## HfTi2C3 in Immm, (010) surface
r²SCAN results
work function: 4.41 eV

## Cu2ZnSnTe3Se in Cm
Boltzmann equation in r2SCAN+rVV10 results
share of the lattice thermal conductivity that is tunnelling between modes at 300 K by the Boltzmann equation in r2SCAN: 1.22 %
mean width of the phonons, as a share of their frequency, in r2SCAN with dispersion forces at 300 K: 1.6 %

## Sc5O(201) surface in C2/c
r²SCAN results
surface energy: 1.30 J/m²

## MnIrO4 in I41md, temperature: 300, mass of: Ir, mass: 54.9
Boltzmann equation in r2SCAN, with Ir's mass set to 54.9 results
mean width of the phonons, as a share of their frequency, at 300 K by the Boltzmann equation in r2SCAN, with one element's mass changed: 0.55 %
share of the lattice thermal conductivity that is tunnelling between modes at 300 K by the Boltzmann equation in r2SCAN, with one element's mass changed: 0.89 %
share of the heat-carrying phonons' scattering that is by four-phonon collisions at 300 K by the Boltzmann equation in r2SCAN, with one element's mass changed: 2.2 %
free path beyond which half of the heat is carried at 300 K by the Boltzmann equation in r2SCAN, with one element's mass changed: 114.1 nm

## Cs2S in Pnma
r2SCAN+U+rVV10 results
energy of formation: -1.28 eV per atom
experimental value: formation enthalpy = -360 kJ/mol (298 K)

## MnPt2Se6 in P-31m
HSE results
calculated least direct gap: 0.45 eV

## ScZn2Ge in P4/mmm
Meep, on r2SCAN results
wire-grid extinction ratio at 365 nm: 25.7 dB
wire-grid transmittance at 365 nm: 67 %

## Ca2Bi in I4/mmm
r2SCAN+rVV10 results
energy of formation: -0.94 eV per atom

## potassium difluorophosphate (KPO2F2) in Pnma, (011) surface plane
r²SCAN results
surface energy: 0.19 J/m²

## Na2SiSe3 in Cmc21
r²SCAN results
net moment: 0.00 μB per atom

## inverse spinel NFO in Imma, V(O)^{0} defect
r2SCAN with the RPA's correction results
energy of a vacancy of the most electronegative element with the RPA's correction: 4.15 eV

## tetradymite (Bi2Te2S) in R-3m
perturbation theory (r2SCAN) results
electronic permittivity, as AMSET was given it: 17.7

## Mg2Hg in Pnma
GGA-PBEsol results
energy of formation: -0.27 eV per atom
experimental value: Mg2Hg (phase not stated): formation enthalpy = -79.9 kJ/mol (298 K, Knudsen effusion mass spectrometry)

## α-quartz-type GaAsO4 in P3121
r²SCAN results
energy of formation: -1.65 eV per atom
experimental value: formation enthalpy = -240.6 kcal/mol (298 K)

## V2MoRu in Fm-3m
r²SCAN results
density: 9.02 g/cm³
energy above competing phases: -25 meV/atom
cohesive energy: 5.61 eV/atom
states at Fermi level: 0.34 per eV per atom

## AlTi4N3 in P63/mmc
r²SCAN results
bulk modulus: 213 GPa
experimental value: bulk modulus = 216 GPa (MAX phase)

## Y5CuPb3 in P63/mcm
r²SCAN results
lowest plasma frequency of any direction: 1.56 eV
highest plasma frequency of any direction: 2.98 eV
plasma frequency along a: 1.56 eV
plasma frequency along b: 1.56 eV
plasma frequency along c: 2.98 eV
root-mean-square Fermi velocity: 2.77 10⁵ m/s

## ScTe5 in P-1, (01-1) surface
r²SCAN results
remark: perhaps lowered by a distortion
surface energy: 0.04 J/m²

## gadolinium orthogallate (GdGaO3) in Pnma
Boltzmann equation in the hybrid HSE06 results
share of the lattice thermal conductivity that is tunnelling between modes at 300 K by the Boltzmann equation in HSE06: 8.06 %
mean width of the phonons, as a share of their frequency, at 300 K by the Boltzmann equation in HSE06: 2.43 %

## Mn3Co4Ge(11-23) surface in R-3m
r²SCAN results
work function: 4.24 eV

## BiCu3O6 in Cmmm
r²SCAN results
volume: 11.2 Å³ per atom

## Pd3Ge2 in Cmcm
r²SCAN results
bulk modulus: 151 GPa

## NaCu4Se3 in P4/mmm
r²SCAN results
net moment: 0.00 μB per atom

## pilsenite (Bi4Te3), (10-17) surface plane
r2SCAN+D4 results
surface energy: 0.39 J/m²